We ran DFT-r2SCAN on HfZr2TiO8 (#8) (-3.6% [100] uniaxial strain) and found that its cell length a is 10.69 Å, its cell parameter along the b axis is 3.986 Å, its lattice constant c is 7.946 Å, its ρ is 5.565 g/cm³, its average distance from each atom to its closest neighbor is 2.009 Å and its minimum first-shell coordination distance d_min of Ti is 1.945 Å.